First-principles data

orthorhombic NiGe (Pnma), (100) surface, 8.0 Å film by revPBE (remark: doubtful: it includes the strain energy of another functional's geometry) -> surface energy per unit area 1.47 J m-2
Al5Cu2(010) slab (P-1), 17.0 Å thick film by MACE-MPA-0 (machine-learned potential) (remark: doubtful) -> surface energy per unit area 0.82 J m-2